First-principles data

Crystal	System	Functional	Remark	Result
Ni solute at the Σ9(114)[1-10] STGB in bcc Mo	Mo-site substitution at the loosest site, GB area per solute 0.84 nm²	r2SCAN meta-GGA	this method missed its lab check	segregation energy relative to a substitutional site in bulk Mo (negative = favorable segregation) -0.14 eV
Re at the coincidence interface of Mo(001) with TiN(001)	one solute atom per 0.79 nm², matched at 8:9 surface cells, rotated by 45°, TiN strained by -0.7% and -0.7%	RPBE	not checked against measurements; an idealized interface, with no sites tried inside the TiN	impurity segregation energy from substitutional solution in bulk molybdenum, energetically most favourable site (negative if bound) -0.66 eV